Simulation summary

[PET-OMAD-S (machine-learned potential)] Ga7P3As3Sb (space group Imm2): B0 = 67 GPa
[DFT-HSE06] La2MnCo3P4 (space group P-4m2): B0 = 145 GPa
[PET-OMAD-S (machine-learned potential)] rhombohedral Mo2CdC (space group R3m, No. 160): B0 = 154 GPa
[PET-OMAD-S (machine-learned potential)] hexagonal La3Zn4Si2 (space group P-62m, No. 189): B0 = 70 GPa
[SevenNet-0 (machine-learned potential)] CaMgHg2Al2 (space group P-3m1): B0 = 47 GPa
[PET-MAD-S 1.6 (machine-learned potential)] Mg2SnS2Te (space group P3m1): B0 = 54 GPa
[DFT-PBEsol] triclinic CdGaAlSe3Te (space group P1, No. 1): B0 = 35 GPa
[Stillinger-Weber (force field)] rhombohedral CdZn2S2Se (space group R3m, No. 160): B0 = 78 GPa
[DFT-HSE06] MnAl6Sn2 (space group P-62m) (remark: doubtful): B0 = 62 GPa
[PET-OMat-S (machine-learned potential)] tetragonal MgAuZn2Ge (space group I4mm, No. 107): B0 = 69 GPa
[PET-MAD-S 1.6 (machine-learned potential)] tetragonal TiAl4 (space group I4/m, No. 87): B0 = 85 GPa
[MACE-MPA-0 (machine-learned potential)] trigonal Cs2LiCrH6 (space group P-3m1, No. 164): B0 = 17 GPa
[MACE-MPA-0 (machine-learned potential)] tetragonal Ir5Pd (space group P4/mmm, No. 123): B0 = 344 GPa
[PET-OMat-S (machine-learned potential)] Ba2SrMgTe4 (space group P2/m): B0 = 33 GPa
[MACE-MPA-0 (machine-learned potential)] Ta5MoCo4 (space group P4/mmm): B0 = 207 GPa
[MACE-MPA-0 (machine-learned potential)] tetragonal Zr5Zn (space group P4/mmm, No. 123): B0 = 91 GPa
[SevenNet-0 (machine-learned potential)] rhombohedral Na2ScInCl6 (space group R3, No. 146), R3 chemical order, 50% hetero-pairs: B0 = 18 GPa
[DFT-PBEsol] rhombohedral RbNa2Li3P2 (space group R-3m, No. 166): B0 = 22 GPa
[PET-OMAD-S (machine-learned potential)] Sr4Mg4SnPb3 (space group Pm): B0 = 34 GPa
[DFT-PBEsol] hexagonal CaLa2Ag6 (space group P6/mmm, No. 191): B0 = 56 GPa
[DFT-r2SCAN] TaTi4W5 (space group P4/mmm): B0 = 209 GPa
[MACE-MPA-0 (machine-learned potential)] monoclinic MnIr2 (space group C2/m, No. 12) (remark: not the ground state): B0 = 182 GPa
[DFT-r2SCAN] tetragonal K5CuO2Te (space group P4/mmm, No. 123): B0 = 25 GPa
[DFT-PBEsol] orthorhombic BiAsTe (space group Pnma, No. 62): B0 = 36 GPa
[SevenNet-l3i5 (machine-learned potential)] tetragonal Cd4MnPd5 (space group P4/mmm, No. 123) (remark: not the ground state): B0 = 110 GPa
[MACE-MPA-0 (machine-learned potential)] hexagonal BaCo3Cu2 (space group P6/mmm, No. 191): B0 = 94 GPa
[MACE-MPA-0 (machine-learned potential)] orthorhombic Al5NPAs3 (space group Imm2, No. 44): B0 = 92 GPa
[DFT-r2SCAN] orthorhombic K2PbI4 (space group Imma, No. 74): B0 = 16 GPa
[rVV10] monoclinic C4H6Se4 (space group P2_1/c, No. 14) (remark: doubtful: the cells may differ in a second way, such as a distortion that only some of them made, so their differences needn't come from the stated change): B0 = 19 GPa
[DFT-PBEsol] AuSn (space group Cmmm): B0 = 91 GPa
[DFT-PBEsol] tetragonal WZnAl2 (space group I-4m2, No. 119): B0 = 159 GPa
[DFT-r2SCAN] orthorhombic TiNi3 (space group Pmmn, No. 59): B0 = 210 GPa